DFT results

| Formula | Theory | Remark | Result |
|---|---|---|---|
| amorphous Ge31As12Te47Se10 (at.%) | r2SCAN+rVV10 | a learned potential made the glass | density ρ 5.167 g/cm3; elastic modulus (E) 22.326 GPa; mean coordination number (MCN) 2.743; mean nearest-neighbour bond distance 2.597 Å; ΔE_form 0.025 eV per atom |
| amorphous Si69Y26Al5 oxynitride with 40% N | r2SCAN+rVV10 | a learned potential made the glass | density ρ 3.513 g/cm3; elastic modulus (E) 128.058 GPa; mean cationic coordination number ⟨CN⟩ 4.653; mean nearest-neighbour bond distance 1.937 Å; ΔE_form -2.403 eV per atom |
| amorphous (Ta2O5)0.379(TiO2)0.441(SiO2)0.179 | r2SCAN+rVV10 | a learned potential made the glass | density ρ 5.823 g/cm3; elastic modulus (E) 88.110 GPa; mean cationic coordination number ⟨CN⟩ 5.280; mean nearest-neighbour bond distance 1.906 Å; ΔE_form -3.076 eV per atom |
| amorphous Co63B24Nb13 | DFT-r2SCAN | a learned potential made the glass | density ρ 8.30 g/cm3 |
| hafnium yttrium oxynitride glass (Y/(Hf+Y) = 0.33, N/(N+O) = 0.28) | r2SCAN+rVV10 | a learned potential made the glass | density ρ 8.17 g/cm3 |
| amorphous Si24Se76 (at.%) | r2SCAN+rVV10 | a learned potential made the glass | density ρ 3.50 g/cm3 |
| amorphous (TiO2)0.62(HfO2)0.38 | r2SCAN+rVV10 | a learned potential made the glass | density ρ 6.085 g/cm3; elastic modulus (E) 131.847 GPa; mean cationic coordination number ⟨CN⟩ 5.887; mean nearest-neighbour bond distance 2.006 Å; ΔE_form -3.459 eV per atom |
| amorphous Fe74Ni16B10 | DFT-r2SCAN | a learned potential made the glass | density ρ 7.676 g/cm3; mean coordination number (MCN) 12.34; mean nearest-neighbour bond distance 2.519 Å; ΔE_form 0.062 eV per atom |
| amorphous (Ta2O5)0.52(Al2O3)0.48 | r2SCAN+rVV10 | a learned potential made the glass | density ρ 6.095 g/cm3; elastic modulus (E) 119.930 GPa; mean cationic coordination number ⟨CN⟩ 5.221; mean nearest-neighbour bond distance 1.906 Å; ΔE_form -3.094 eV per atom |
| amorphous (SiO2)0.56(CaO)0.44 | r2SCAN+rVV10 | a learned potential made the glass | density ρ 2.68 g/cm3 |
| amorphous Ag19Se81 (at.%) | r2SCAN+rVV10 | a learned potential made the glass | density ρ 5.335 g/cm3; elastic modulus (E) 22.309 GPa; mean coordination number (MCN) 3.058; mean nearest-neighbour bond distance 2.553 Å; ΔE_form 0.068 eV per atom |
| amorphous (Al2O3)0.293(TiO2)0.44(SiO2)0.227(La2O3)0.04 | r2SCAN+rVV10 | a learned potential made the glass | density ρ 3.53 g/cm3 |
| amorphous (TiO2)0.29(TeO2)0.71 | r2SCAN+rVV10 | a learned potential made the glass | density ρ 5.12 g/cm3 |
| amorphous Lu40O60 (at.%) | r2SCAN+rVV10 | a learned potential made the glass | density ρ 9.27 g/cm3 |
| amorphous (Al2O3)0.54(B2O3)0.46 | r2SCAN+rVV10 | a learned potential made the glass | density ρ 2.58 g/cm3 |
| amorphous Ge15As9Se69S7 (at.%) | r2SCAN+rVV10 | a learned potential made the glass | density ρ 4.118 g/cm3; elastic modulus (E) 13.646 GPa; mean coordination number (MCN) 2.387; mean nearest-neighbour bond distance 2.369 Å; ΔE_form -0.082 eV per atom |
| amorphous Al74La19Si7 oxide | r2SCAN+rVV10 | a learned potential made the glass | density ρ 3.883 g/cm3; elastic modulus (E) 121.149 GPa; mean cationic coordination number ⟨CN⟩ 4.929; mean nearest-neighbour bond distance 1.994 Å; ΔE_form -3.325 eV per atom |
| amorphous (La2O3)0.37(HfO2)0.63 | r2SCAN+rVV10 | a learned potential made the glass | density ρ 7.439 g/cm3; elastic modulus (E) 96.316 GPa; mean cationic coordination number ⟨CN⟩ 6.477; mean nearest-neighbour bond distance 2.319 Å; ΔE_form -3.743 eV per atom |
| amorphous (SiO2)0.677(ZnO)0.148(CaO)0.116(P2O5)0.058 | r2SCAN+rVV10 | a learned potential made the glass | density ρ 2.706 g/cm3; elastic modulus (E) 61.544 GPa; mean cationic coordination number ⟨CN⟩ 4.208; mean nearest-neighbour bond distance 1.775 Å; ΔE_form -2.800 eV per atom |
| amorphous Nb74Te26 oxide | r2SCAN+rVV10 | a learned potential made the glass | density ρ 4.559 g/cm3; elastic modulus (E) 61.914 GPa; mean cationic coordination number ⟨CN⟩ 5.101; mean nearest-neighbour bond distance 1.954 Å; ΔE_form -2.439 eV per atom |
| amorphous As43Se57 | a learned potential | - | density ρ 4.243 g/cm3; atomic number density 33.086 atoms/nm³; average CN 2.439 |
| amorphous (SiO2)0.61(CaO)0.39 | r2SCAN+rVV10 | a learned potential made the glass | density ρ 2.72 g/cm3 |
| amorphous Hf0.93Al0.07O1.174N0.527 | r2SCAN+rVV10 | a learned potential made the glass | density ρ 9.65 g/cm3 |
| amorphous (La2O3)0.454(SiO2)0.462(Al2O3)0.085 | r2SCAN+rVV10 | a learned potential made the glass | density ρ 5.02 g/cm3 |
| amorphous (SiO2)0.611(Al2O3)0.229(La2O3)0.16 | a learned potential | - | density ρ 3.476 g/cm3; atomic number density 70.537 atoms/nm³; mean cationic coordination number 4.772 |
| amorphous (SiO2)0.95(BaO)0.05 | r2SCAN+rVV10 | a learned potential made the glass | density ρ 2.481 g/cm3; elastic modulus (E) 69.755 GPa; mean cationic coordination number ⟨CN⟩ 4.176; mean nearest-neighbour bond distance 1.729 Å; ΔE_form -2.990 eV per atom |
| amorphous (HfO2)0.728(Y2O3)0.156(SiO2)0.116 | r2SCAN+rVV10 | a learned potential made the glass | density ρ 7.73 g/cm3 |
| amorphous SiO0.317N1.122 | r2SCAN+rVV10 | a learned potential made the glass | density ρ 2.90 g/cm3 |
| amorphous (SiO2)0.802(La2O3)0.198 | a learned potential | - | density ρ 3.705 g/cm3; atomic number density 67.283 atoms/nm³; mean cationic coordination number 4.992 |
| amorphous Si0.9Y0.1O1.725N0.15 | a learned potential | - | density ρ 2.565 g/cm3; atomic number density 69.569 atoms/nm³; mean cationic coordination number 4.184 |
| amorphous Co71Y11P18 (at.%) | DFT-r2SCAN | a learned potential made the glass | density ρ 7.34 g/cm3 |
| amorphous Ge43Sb23Te34 (at.%) | r2SCAN+rVV10 | a learned potential made the glass | density ρ 5.677 g/cm3; elastic modulus (E) 34.623 GPa; mean coordination number (MCN) 3.170; mean nearest-neighbour bond distance 2.684 Å; ΔE_form 0.089 eV per atom |